First-principles data

| Formula | Symmetry | Method | Result |
|---|---|---|---|
| monoclinic Sc2Ru2Si2C | C2/m | r²SCAN | zz component of the Sc electric-field-gradient tensor in its principal axis system -0.67 ×10²¹ V/m²; scandium electric field gradient (EFG) asymmetry parameter 0.95; abs(CQ) for Sc 3.56 MHz; highest pure quadrupole resonance frequency of scandium 0.690 MHz; zz component of the Ru electric-field-gradient tensor in its principal axis system 1.80 ×10²¹ V/m²; ruthenium electric field gradient (EFG) asymmetry parameter 0.90 |
| tetragonal RbTlCeF6 | P42nm | r²SCAN | zz component of the Rb electric-field-gradient tensor in its principal axis system 3.39 ×10²¹ V/m²; rubidium electric field gradient (EFG) asymmetry parameter 0.55; abs(CQ) for Rb 10.9 MHz; highest pure quadrupole resonance frequency of rubidium 5.73 MHz; zz component of the Tl electric-field-gradient tensor in its principal axis system 4.94 ×10²¹ V/m²; thallium electric field gradient (EFG) asymmetry parameter 0.77 |